Computed values

aqueous [WO2(C6H5O7)(OH)]²⁻, octahedral, singlet, ligand bound by 1 alcohol O and 2 carboxyl O, protonated at carboxyl O; ligand, in any protonation state: citrate / B3LYP-D4/C-PCM with 12 explicit outer waters / mean bond length from W to the ligand's alcohol O 1.957 Å / mean W–O_carboxyl distance 2.256 angstrom / average tungsten–oxo bond length 1.750 angstrom / d_avg(W–OH) 1.934 angstrom / no. of H-bonds donated to outer H₂O 0.00 / number of hydrogen bonds accepted from outer-sphere water molecules 10
Si (silicon), Pd_Si defect, charge +1, spin 1/2, about C3v symmetry, nucleus: Si with 4 Si at 2.35 to 2.36 Å, 5.85 Å from the atom with the most spin, mean of 3 alike / hybrid DFT (HSE06) (remark: the isotropic part lacks core polarization) / isotropic hyperfine interaction with the ²⁹Si nucleus -6.73 MHz / axial spin-dipolar term b of the ²⁹Si A-tensor (A∥ = a_iso + 2b) -1.65 MHz